First-principles data

rev-vdW-DF2 predicts that CH3NCH2 adsorbed on Mo/N-terminated β-Mo2N(001) has a shortest C-Mo distance (adsorbate C, surface Mo) of 2.25 angstrom, a shortest H-Mo distance (adsorbate H, surface Mo) of 2.11 angstrom, a shortest N-Mo distance (adsorbate N, surface Mo) of 2.20 angstrom, a max. C-H bond length (adsorbate) of 1.16 angstrom and a max. C-N bond length (adsorbate) of 1.47 angstrom.
DFT (r2SCAN) gives a free-standing (10-10) slab, 0.35 nm thick, of vanadium disilicide (#180) (atomic layers: 5, termination: Si on both faces, as-cut spacing to next Si layer: 0.64 Å) (remark: magnetic here, unlike the bulk, perhaps spuriously; functionals differ widely on its moments) a largest local magnetic moment on any atom of 1.06 Bohr magnetons, a minimum local magnetic moment (negative if antiparallel to the largest) of -0.02 Bohr magnetons and a net magnetic moment per 8-atom cell (sum of atomic moments) of 2.04 Bohr magnetons.
PBE0-D3(BJ) gives the gas-phase reaction Al(C2H5)2(CH3O) → AlH(C2H5)(CH3O) + C2H4 (remark: the same calculation in ωB97M-V missed its lab check) a molar enthalpy of reaction at 298 K of 133.8 kJ mol⁻¹ and a reaction entropy change, ΔS_r, at 298 K and 1 bar of 146 J/(mol K).
transition-state theory on HSE06-D3(BJ)//r2SCAN+rVV10 gives the reaction [C2H5O]* + Ru(tmm)(CO)3 → [C2H5O]Ru(tmm)(CO)2* + CO (Ru(tmm)(CO)3 = tricarbonyl(trimethylenemethane)ruthenium) at a full inhibitor layer of ethanol (bound by EtOH + OH* → C2H5O* + H2O; 4.7 per nm²), less one molecule per cell, on a-Ta₂O₅ with a surface OH coverage of 4.7 per nm² (1.27 nm² slab cell, gas phase at 10 Pa) (remark: not checked against measurements; an unconfirmed saddle; one patch of a glass that a learned potential made; the slab has a lower form; with estimated vibrations) a log₁₀ of the net reaction rate per surface site (s⁻¹) at 150 °C, side reactions ignored of -16.6, a log₁₀ of the net reaction rate per surface site (s⁻¹) at 250 °C, side reactions ignored of -13.7 and a log₁₀ of the net reaction rate per surface site (s⁻¹) at 350 °C, side reactions ignored of -11.7.